Calculated properties

DFT (r2SCAN) run on Cs₂LiRhH₆ (No. 164) finished: distance to the next valence band = 0.00 eV
DFT (r2SCAN) run on SrAg₁₀Zn₂ (No. 69) finished: bulk modulus = 84 GPa